DFT results

Compound, Symmetry, Case, Functional, Remark, Result
amorphous HfO2 on amorphous InGaZnO4, -, Ga atom (bonded to 4 O at 1.79 to 1.88 Å; 1.1 Å into the amorphous InGaZnO4 from the interface) in a stack, PBEsol ΔSCF on HSE06 geometries, atoms' shifts narrowly missed their lab check; one small model of the interface, core-level Ga 2p binding-energy shift (relative to the mean line inside the amorphous InGaZnO4) -0.17 eV; initial-state part of the Ga 2p shift (relative to the mean line inside the amorphous InGaZnO4) -0.18 eV; final-state (screening) part of the Ga 2p shift (relative to the mean line inside the amorphous InGaZnO4) 0.01 eV
wurtzite GaN, P63mc, "As on N's site next to P on N's site, charge +2, atom: Ga with 2 N at 1.85 Å, 1 P at 2.26 Å, 1 As at 2.33 Å and 1 Ga at 2.70 Å, 2.3 Å from the defect", HSE06 ΔSCF on r²SCAN geometries, "such values missed their lab check, which had only other elements", core-level Ga 2p binding-energy shift (relative to the perfect crystal) 1.37 eV